Simulation summary

| Crystal | Space group | Method | Result |
|---|---|---|---|
| Pt2Bi3 | R-3c | r2SCAN+rVV10 | interband part of Im ε(ω) at a photon energy of 3 eV 14; interband part of Im ε(ω) at a photon energy of 5 eV 5.6 |
| La6AuN | R-3 | DFT-r2SCAN | mean Bader effective charge QB of La 0.63 e; mean Bader effective charge QB of Au -1.89 e; mean Bader effective charge QB of N -1.89 e |